## P₄S₆ (#11)
r2SCAN+rVV10 results
mass that the first step gives off as S: 20.3 %

## RbCdAuS₂ (#54)
r2SCAN+rVV10 results
mass that the first step gives off as S: 2.3 %

## Th2SeS3 (Pmc21), species: S, start: crystal
DFT (r2SCAN) results
mass that the first step gives off as S: 1.5 %

## Ba₂P₂PoS₅ (#2)
r2SCAN+rVV10 results
mass that the first step gives off as S: 15.9 %